Relaxed structures from a DFT study of a neutral Pb atom on Si's site in H-covered Si(001)-2×1, strained by +1.5% in its plane

They can include metastable forms and reference structures, such as a clean host or a free molecule. Learned potentials proposed many of the starting structures, and made any amorphous part.

A slab (H48PbSi223), relaxed in r2SCAN+rVV10 with the first 64 atoms held:
272
Lattice="15.6054 0 0 0 15.6054 0 0 0 32.5" pbc="T T F"
H 1.144 1.951 6
H 2.758 1.951 6
H 5.045 1.951 6
H 6.659 1.951 6
H 8.946 1.951 6
H 10.56 1.951 6
H 12.848 1.951 6
H 14.462 1.951 6
H 1.144 5.852 6
H 2.758 5.852 6
H 5.045 5.852 6
H 6.659 5.852 6
H 8.946 5.852 6
H 10.56 5.852 6
H 12.848 5.852 6
H 14.462 5.852 6
H 1.144 9.753 6
H 2.758 9.753 6
H 5.045 9.753 6
H 6.659 9.753 6
H 8.946 9.753 6
H 10.56 9.753 6
H 12.848 9.753 6
H 14.462 9.753 6
H 1.144 13.655 6
H 2.758 13.655 6
H 5.045 13.655 6
H 6.659 13.655 6
H 8.946 13.655 6
H 10.56 13.655 6
H 12.848 13.655 6
H 14.462 13.655 6
Si 0 1.951 6.955
Si 3.901 1.951 6.955
Si 7.803 1.951 6.955
Si 11.704 1.951 6.955
Si 0 5.852 6.955
Si 3.901 5.852 6.955
Si 7.803 5.852 6.955
Si 11.704 5.852 6.955
Si 0 9.753 6.955
Si 3.901 9.753 6.955
Si 7.803 9.753 6.955
Si 11.704 9.753 6.955
Si 0 13.655 6.955
Si 3.901 13.655 6.955
Si 7.803 13.655 6.955
Si 11.704 13.655 6.955
Si 0 0 8.3
Si 3.901 0 8.3
Si 7.803 0 8.3
Si 11.704 0 8.3
Si 0 3.901 8.3
Si 3.901 3.901 8.3
Si 7.803 3.901 8.3
Si 11.704 3.901 8.3
Si 0 7.803 8.3
Si 3.901 7.803 8.3
Si 7.803 7.803 8.3
Si 11.704 7.803 8.3
Si 0 11.704 8.3
Si 3.901 11.704 8.3
Si 7.803 11.704 8.3
Si 11.704 11.704 8.3
Si 5.853 -0.001 9.647
Si 9.753 -0.001 9.641
Si 1.95 3.9 9.639
Si 5.852 3.901 9.648
Si 9.753 3.901 9.641
Si 13.656 3.9 9.646
Si 1.95 7.804 9.639
Si 5.852 7.803 9.648
Si 9.753 7.803 9.641
Si 13.656 7.804 9.646
Si 1.948 11.709 9.636
Si 5.853 11.705 9.647
Si 9.753 11.705 9.641
Si 13.657 11.708 9.643
Si 1.948 15.6 9.636
Si 13.657 15.601 9.643
Si 1.943 1.943 10.971
Si 5.852 1.949 10.994
Si 9.754 1.949 10.982
Si 13.662 1.943 10.984
Si 1.949 5.852 10.979
Si 5.851 5.852 10.994
Si 9.755 5.852 10.982
Si 13.657 5.852 10.992
Si 1.943 9.761 10.971
Si 5.852 9.755 10.994
Si 9.754 9.755 10.982
Si 13.662 9.76 10.984
Si 1.951 13.655 10.983
Si 5.852 13.655 10.997
Si 9.753 13.655 10.985
Si 13.655 13.654 10.995
Si 0.008 1.947 12.331
Si 3.882 1.937 12.315
Si 11.709 1.937 12.316
Si 7.81 1.951 12.336
Si 0.008 5.852 12.334
Si 3.89 5.852 12.33
Si 7.81 5.852 12.331
Si 11.701 5.852 12.33
Si 0.008 9.756 12.332
Si 3.882 9.768 12.316
Si 7.81 9.753 12.336
Si 11.709 9.767 12.316
Si 0.008 13.654 12.335
Si 3.894 13.655 12.335
Si 7.81 13.654 12.337
Si 11.697 13.655 12.335
Si 0.012 -0.001 13.681
Si 3.889 -0.001 13.68
Si 7.813 0 13.683
Si 11.695 0 13.679
Si 0.012 3.898 13.677
Si 3.87 3.881 13.651
Si 7.814 3.905 13.68
Si 11.713 3.883 13.652
Si 0.012 7.805 13.678
Si 3.87 7.824 13.651
Si 7.814 7.799 13.68
Si 11.713 7.822 13.652
Si 0.012 11.704 13.681
Si 3.889 11.705 13.68
Si 7.813 11.703 13.683
Si 11.695 11.705 13.68
Si 5.851 0.001 15.005
Si 13.656 -0.001 15.003
Si 1.949 3.899 15.048
Si 5.822 3.876 14.965
Si 9.783 3.878 15.014
Si 13.658 3.898 15
Si 1.949 7.805 15.049
Si 5.823 7.829 14.965
Si 9.783 7.826 15.014
Si 13.659 7.806 15
Si 5.851 11.704 15.005
Si 13.656 11.705 15.003
Si 1.951 -0.001 15.051
Si 9.754 0 15.05
Si 1.951 11.705 15.051
Si 9.754 11.703 15.051
Si 5.671 5.852 16.212
Si 13.657 1.949 16.339
Si 5.848 1.951 16.344
Si 9.928 5.852 16.287
Si 13.682 5.852 16.337
Si 5.848 9.754 16.344
Si 13.657 9.755 16.339
Si 5.852 13.655 16.343
Si 13.656 13.655 16.341
Si 1.95 1.95 16.407
Si 9.756 1.951 16.409
Si 1.929 5.852 16.407
Si 1.95 9.755 16.407
Si 9.756 9.753 16.409
Si 1.952 13.655 16.409
Si 9.754 13.655 16.407
Si 3.935 1.946 17.723
Si 7.766 1.902 17.725
Si 11.743 1.946 17.718
Si 15.57 1.949 17.72
Si 3.892 5.852 17.722
Pb 7.763 5.853 17.724
Si 11.79 5.852 17.719
Si 15.572 5.852 17.723
Si 3.935 9.757 17.723
Si 7.766 9.803 17.725
Si 11.743 9.758 17.718
Si 15.57 9.755 17.72
Si 3.938 13.655 17.723
Si 7.768 13.655 17.723
Si 11.741 13.655 17.719
Si 15.57 13.655 17.721
Si 11.754 -0.001 19.067
Si 15.555 0 19.068
Si 3.955 3.896 19.069
Si 11.754 3.896 19.063
Si 15.556 3.899 19.068
Si 3.955 7.808 19.069
Si 11.754 7.808 19.063
Si 15.556 7.806 19.068
Si 3.952 11.706 19.072
Si 7.752 11.729 19.076
Si 11.754 11.706 19.067
Si 15.555 11.704 19.067
Si 3.952 15.603 19.072
Si 7.752 15.581 19.076
Si 7.749 3.722 19.197
Si 7.749 7.983 19.198
Si 1.95 -0.001 20.307
Si 1.953 3.897 20.307
Si 9.777 3.87 20.344
Si 1.953 7.807 20.307
Si 9.777 7.833 20.344
Si 1.95 11.705 20.307
Si 9.758 11.707 20.311
Si 9.757 15.603 20.311
Si 13.654 0 20.516
Si 13.653 3.897 20.516
Si 13.653 7.807 20.516
Si 5.849 11.708 20.528
Si 13.654 11.704 20.516
Si 5.849 15.601 20.528
Si 5.827 3.867 20.565
Si 5.827 7.836 20.565
Si 1.954 1.947 21.615
Si 9.78 1.929 21.645
Si 1.952 5.852 21.606
Si 9.748 5.852 21.608
Si 1.954 9.757 21.615
Si 9.78 9.775 21.645
Si 1.947 13.655 21.612
Si 9.756 13.655 21.616
Si 5.835 1.928 21.946
Si 13.655 1.948 21.907
Si 5.854 5.852 21.912
Si 13.652 5.852 21.897
Si 5.835 9.777 21.946
Si 13.655 9.757 21.907
Si 5.846 13.654 21.918
Si 13.649 13.655 21.9
Si 0.124 1.949 23.107
Si 3.762 1.935 23.139
Si 7.932 1.942 23.124
Si 11.598 1.935 23.144
Si 0.122 5.852 23.101
Si 3.774 5.852 23.111
Si 7.93 5.851 23.115
Si 11.579 5.852 23.104
Si 0.124 9.755 23.107
Si 3.762 9.769 23.138
Si 7.932 9.761 23.123
Si 11.598 9.768 23.144
Si 0.115 13.654 23.104
Si 3.765 13.654 23.121
Si 7.93 13.654 23.117
Si 11.581 13.654 23.115
Si 0.738 3.903 24.304
Si 3.149 3.903 24.314
Si 8.552 3.899 24.313
Si 10.965 3.902 24.312
Si 0.737 7.801 24.304
Si 3.149 7.801 24.313
Si 8.552 7.805 24.312
Si 10.965 7.802 24.312
Si 0.724 11.708 24.312
Si 3.132 11.715 24.33
Si 8.554 11.709 24.325
Si 10.969 11.716 24.335
Si 0.723 15.601 24.312
Si 3.132 15.595 24.33
Si 8.554 15.599 24.325
Si 10.969 15.593 24.334
H 0.216 3.905 25.704
H 3.658 3.912 25.718
H 8.04 3.905 25.716
H 11.475 3.921 25.715
H 0.218 7.799 25.705
H 3.658 7.792 25.718
H 8.04 7.797 25.715
H 11.475 7.783 25.715
H 0.194 11.707 25.708
H 3.642 11.722 25.734
H 8.035 11.716 25.726
H 11.477 11.743 25.739
H 0.194 15.601 25.708
H 3.642 15.587 25.734
H 8.035 15.59 25.726
H 11.476 15.566 25.739

A slab (H48PbSi223), relaxed in r2SCAN+rVV10 with the first 64 atoms held:
272
Lattice="15.6054 0 0 0 15.6054 0 0 0 32.5" pbc="T T F"
H 1.144 1.951 6
H 2.758 1.951 6
H 5.045 1.951 6
H 6.659 1.951 6
H 8.946 1.951 6
H 10.56 1.951 6
H 12.848 1.951 6
H 14.462 1.951 6
H 1.144 5.852 6
H 2.758 5.852 6
H 5.045 5.852 6
H 6.659 5.852 6
H 8.946 5.852 6
H 10.56 5.852 6
H 12.848 5.852 6
H 14.462 5.852 6
H 1.144 9.753 6
H 2.758 9.753 6
H 5.045 9.753 6
H 6.659 9.753 6
H 8.946 9.753 6
H 10.56 9.753 6
H 12.848 9.753 6
H 14.462 9.753 6
H 1.144 13.655 6
H 2.758 13.655 6
H 5.045 13.655 6
H 6.659 13.655 6
H 8.946 13.655 6
H 10.56 13.655 6
H 12.848 13.655 6
H 14.462 13.655 6
Si 0 1.951 6.955
Si 3.901 1.951 6.955
Si 7.803 1.951 6.955
Si 11.704 1.951 6.955
Si 0 5.852 6.955
Si 3.901 5.852 6.955
Si 7.803 5.852 6.955
Si 11.704 5.852 6.955
Si 0 9.753 6.955
Si 3.901 9.753 6.955
Si 7.803 9.753 6.955
Si 11.704 9.753 6.955
Si 0 13.655 6.955
Si 3.901 13.655 6.955
Si 7.803 13.655 6.955
Si 11.704 13.655 6.955
Si 0 0 8.3
Si 3.901 0 8.3
Si 7.803 0 8.3
Si 11.704 0 8.3
Si 0 3.901 8.3
Si 3.901 3.901 8.3
Si 7.803 3.901 8.3
Si 11.704 3.901 8.3
Si 0 7.803 8.3
Si 3.901 7.803 8.3
Si 7.803 7.803 8.3
Si 11.704 7.803 8.3
Si 0 11.704 8.3
Si 3.901 11.704 8.3
Si 7.803 11.704 8.3
Si 11.704 11.704 8.3
Si 1.951 0 9.642
Si 5.851 0 9.649
Si 9.754 0 9.642
Si 13.655 0 9.649
Si 1.951 3.901 9.643
Si 5.841 3.885 9.634
Si 9.764 3.885 9.627
Si 1.951 7.803 9.644
Si 5.855 7.803 9.65
Si 9.751 7.803 9.643
Si 1.951 11.704 9.643
Si 5.841 11.72 9.634
Si 9.764 11.72 9.627
Si 13.654 3.902 9.65
Si 13.654 7.803 9.651
Si 13.654 11.704 9.65
Si 5.851 1.946 11.001
Si 9.754 1.946 10.989
Si 1.95 1.95 10.986
Si 13.656 1.95 10.998
Si 5.83 5.827 10.969
Si 9.775 5.827 10.957
Si 1.95 5.852 10.988
Si 13.654 5.852 11.001
Si 1.95 9.754 10.988
Si 5.83 9.778 10.969
Si 9.775 9.779 10.957
Si 13.654 9.753 11.001
Si 1.95 13.655 10.986
Si 5.851 13.659 11.001
Si 9.754 13.659 10.989
Si 13.656 13.655 10.998
Si 7.81 5.68 12.225
Si 7.809 9.924 12.225
Si 3.892 1.949 12.34
Si 7.81 1.925 12.343
Si 11.699 1.949 12.34
Si 0.007 1.95 12.34
Si 3.893 5.849 12.345
Si 11.697 5.849 12.346
Si 0.007 5.852 12.342
Si 0.007 9.753 12.342
Si 3.893 9.757 12.345
Si 11.697 9.757 12.346
Si 0.007 13.655 12.34
Si 3.892 13.657 12.34
Si 7.81 13.68 12.343
Si 11.699 13.657 12.34
Si 0.011 0 13.687
Si 3.889 0 13.688
Si 7.813 0 13.694
Si 11.695 0 13.688
Si 0.011 3.9 13.687
Si 3.886 3.898 13.688
Si 7.814 3.854 13.69
Si 11.698 3.898 13.688
Si 0.011 7.802 13.69
Si 3.84 7.803 13.692
Pb 7.819 7.802 13.704
Si 11.742 7.803 13.694
Si 0.011 11.705 13.687
Si 3.886 11.708 13.688
Si 11.698 11.708 13.688
Si 7.814 11.751 13.69
Si 5.849 0 15.014
Si 13.656 0 15.012
Si 5.847 3.902 15.011
Si 13.657 3.9 15.014
Si 13.68 7.803 15.018
Si 5.847 11.703 15.011
Si 13.658 11.705 15.014
Si 1.949 0 15.058
Si 9.757 0 15.06
Si 1.948 3.9 15.06
Si 9.76 3.902 15.058
Si 1.925 7.803 15.065
Si 5.672 7.803 15.141
Si 1.948 11.705 15.06
Si 9.76 11.703 15.058
Si 9.936 7.803 15.194
Si 13.656 1.95 16.35
Si 13.656 13.656 16.35
Si 1.949 1.95 16.416
Si 5.849 1.952 16.35
Si 9.757 1.952 16.417
Si 1.947 5.848 16.421
Si 5.821 5.827 16.39
Si 13.659 5.848 16.354
Si 1.947 9.757 16.421
Si 5.821 9.779 16.39
Si 13.659 9.757 16.354
Si 1.949 13.656 16.416
Si 5.849 13.653 16.35
Si 9.757 13.654 16.417
Si 9.787 5.825 16.459
Si 9.787 9.78 16.459
Si 3.934 1.95 17.731
Si 11.744 1.949 17.732
Si 15.57 1.95 17.731
Si 7.767 1.952 17.725
Si 15.57 5.848 17.735
Si 7.768 5.855 17.73
Si 7.768 9.751 17.73
Si 15.57 9.758 17.735
Si 3.933 13.655 17.731
Si 7.767 13.654 17.725
Si 11.744 13.656 17.732
Si 15.57 13.656 17.731
Si 3.916 5.83 17.762
Si 11.764 5.829 17.763
Si 3.916 9.775 17.762
Si 11.764 9.776 17.762
Si 3.948 0 19.076
Si 7.753 0 19.071
Si 11.757 0 19.077
Si 15.556 0 19.077
Si 3.936 3.885 19.098
Si 7.754 3.901 19.073
Si 11.77 3.885 19.099
Si 15.555 3.897 19.082
Si 3.946 7.803 19.08
Si 7.754 7.803 19.077
Si 11.761 7.803 19.081
Si 15.556 7.803 19.076
Si 3.936 11.72 19.098
Si 7.754 11.705 19.073
Si 11.77 11.721 19.099
Si 15.555 11.709 19.081
Si 1.949 0 20.318
Si 9.753 0 20.311
Si 1.941 3.891 20.332
Si 9.755 3.899 20.314
Si 1.947 7.803 20.319
Si 9.756 7.803 20.313
Si 1.941 11.715 20.332
Si 9.755 11.707 20.314
Si 5.852 0 20.52
Si 13.657 0 20.529
Si 5.852 3.898 20.524
Si 13.665 3.891 20.543
Si 5.85 7.803 20.523
Si 13.659 7.803 20.53
Si 5.852 11.707 20.524
Si 13.665 11.715 20.543
Si 1.944 1.943 21.633
Si 9.753 1.949 21.618
Si 1.948 5.851 21.622
Si 9.755 5.851 21.615
Si 1.947 9.755 21.622
Si 9.755 9.754 21.615
Si 1.944 13.663 21.633
Si 9.753 13.657 21.618
Si 5.853 1.949 21.909
Si 13.661 1.943 21.925
Si 5.852 5.851 21.907
Si 13.658 5.851 21.916
Si 5.852 9.754 21.907
Si 13.659 9.755 21.916
Si 5.853 13.657 21.909
Si 13.661 13.662 21.925
Si 0.124 1.943 23.138
Si 3.78 1.949 23.119
Si 7.925 1.949 23.115
Si 11.58 1.949 23.117
Si 0.124 5.852 23.125
Si 3.779 5.852 23.115
Si 7.926 5.852 23.111
Si 11.581 5.852 23.115
Si 0.124 9.754 23.124
Si 3.779 9.754 23.115
Si 7.926 9.754 23.111
Si 11.581 9.754 23.115
Si 0.124 13.663 23.138
Si 3.78 13.657 23.119
Si 7.925 13.657 23.116
Si 11.58 13.657 23.117
Si 0.755 0 24.341
Si 3.167 0 24.324
Si 8.546 0 24.316
Si 10.956 0 24.317
Si 0.749 3.901 24.322
Si 3.161 3.901 24.314
Si 8.546 3.902 24.31
Si 10.958 3.901 24.312
Si 0.749 7.803 24.32
Si 3.161 7.803 24.314
Si 8.547 7.803 24.309
Si 10.958 7.803 24.311
Si 0.749 11.704 24.321
Si 3.161 11.704 24.314
Si 8.546 11.704 24.31
Si 10.958 11.705 24.312
H 0.245 0 25.745
H 3.695 0.001 25.721
H 8.026 0 25.716
H 11.475 0 25.718
H 0.238 3.905 25.725
H 3.681 3.903 25.715
H 8.029 3.903 25.711
H 11.474 3.902 25.714
H 0.236 7.803 25.723
H 3.682 7.803 25.713
H 8.029 7.803 25.71
H 11.474 7.803 25.713
H 0.238 11.7 25.725
H 3.681 11.703 25.714
H 8.028 11.703 25.711
H 11.474 11.704 25.714
